Calculated properties

Task: estimate the r2SCAN ΔSCF on r2SCAN+rVV10 geometries result for a surface Mo atom (bonded to 10 Mo, and to C and O of the adsorbate; level with the adsorbate-free surface's top heavy atom; one of 3 alike) beside the adsorbed product of the step CoCp(CO)2 → Co(C5H5)(CO)* + CO* on bare Mo(110) (coverage 0.89 per nm²) (remark: its lab check passed, but had no case like this; the product may have lower forms).
Answer: core-level Mo 3d5/2 binding energy (from the Fermi level, calibrated to one measured line) 227.85 eV, core-level Mo 3d5/2 binding-energy shift (relative to the substrate's own line) -0.04 eV, initial-state part of the Mo 3d5/2 shift (relative to the substrate's own line) 0.08 eV and final-state (screening) part of the Mo 3d5/2 shift (relative to the substrate's own line) -0.12 eV